First-principles data

single Ag adatom on monolayer h-BN under 1.5% of biaxial tension by r2SCAN+rVV10 -> distance to the closest N atom at the energetically most favorable site 2.69 Å, adsorption height at the most stable site, measured from the clean surface's topmost atom 2.68 Å, Bader charge q in the most favorable site 0.00 e, absolute Hirshfeld spin moment of the adatom at its most stable site 0.84 μB
a single Fe adatom on TiN(111), with a full layer of NH in the places of the next N by r2SCAN+rVV10 (remark: an idealized termination) -> distance to the closest N atom at the energetically most favorable site 1.91 Å, adsorption height at the most stable site, measured from the clean surface's topmost atom -0.14 Å, Bader charge q in the most favorable site 0.89 e, absolute Hirshfeld spin moment of the adatom at its most stable site 3.03 μB